1. Au₂In (I4/mmm), (001) surface plane, top layer Au, then In: r2SCAN surface energy 0.96 J/m²
2. Fe₀.₇₅Ti₀.₂₅Pt₃ (Pm3̄m), randomly mixed alloy: r2SCAN volume 14.8 Å³ per atom
3. Gd₀.₅Y₀.₅AlO₃ (Pnma), randomly mixed alloy: r2SCAN mean sizes of spin moments in atomic spheres (Gd) 6.86 μB
4. AgIn₅Se₈ (P4̄2m), Ni_In center, site 1b at 0.5 0.5 0.5, in the growth that favours it most: r2SCAN+rVV10 with HSE06 band edges (remark: further charges may be stable) formation energy with Fermi level in mid gap 0.86 eV
5. Nb3Ga2 (P4/mbm), (211) surface, ending in Nb over Nb and 2 Ga: r2SCAN work function 4.26 eV
6. CoNbO₄ (C2/m), Co_Nb center: r2SCAN with HSE06 band edges zero phonon line (hole capture at charge -2) 2.39 eV, relaxation energy (hole capture at charge -2) 0.61 eV, mean phonon energy (hole capture at charge -2) 34 meV, lower bound on the Huang Rhys factor (hole capture at charge -2) 17.8, classical barrier to nonradiative capture (hole capture at charge -2) 1.31 eV, emission peak if radiative (hole capture at charge -2) 1.79 eV
7. Cu2TiSe3 (C2/m), Ce on Cu's site, site 4i at 0.04 0 0.16: r2SCAN with HSE06 band edges (remark: further charges may be stable) unpaired electrons (charge +2) 1
8. normal spinel Mg₂O₄Sn (Fd3̄m), neutral v_Sn center, Sn-rich: r2SCAN formation energy 10.54 eV
9. GaNO₂Zn₂ (Cmc2₁), Ni_Zn center: r2SCAN with HSE06 band edges (remark: further charges may be stable) unpaired electrons (charge +1) 3, unpaired electrons (charge 0) 2
10. F₈Ge₃ (P2₁/c), (011) surface plane, top layer Ge, then F, from the bulk band edges: r2SCAN+rVV10 ionization energy 8.33 eV
11. KNa2BO3 (Pmmn), interstitial H, in the growth that favours it most: r2SCAN with HSE06 band edges formation energy with Fermi level at valence band top (charge +1) -0.71 eV, formation energy with Fermi level at valence band top (charge 0) 3.16 eV, formation energy with Fermi level at valence band top (charge -1) 5.31 eV
12. monoclinic GeP, C_P center, site 4i at 0.34 0 0.32, in the growth that favours it most: r2SCAN+rVV10 with HSE06 band edges formation energy with Fermi level at valence band top (charge +1) 3.20 eV, formation energy with Fermi level at valence band top (charge 0) 2.42 eV, formation energy with Fermi level at valence band top (charge -1) 2.74 eV
13. In2SnTe (I-42d), (101) surface, ending in half a plane of In over Sn, from the bulk band edges: HSE06 ionization energy 4.47 eV
14. Co₈CuHf₃ (R3m): r2SCAN magnetic moment 0.82 μB per atom
15. LiN₃Si₂ (Cmc2₁), v_N center, site 4a at 0 0.23 0.57, in the growth that favours it most: r2SCAN with HSE06 band edges (remark: further charges may be stable) formation energy with Fermi level in mid gap 2.19 eV
16. Mo2Se3S (P3m1), F on Se's site, site 1a at 0 0 0.62: r2SCAN+rVV10 with HSE06 band edges transition level above valence band (+1/0) 0.76 eV, transition level below conduction band (+1/0) 0.46 eV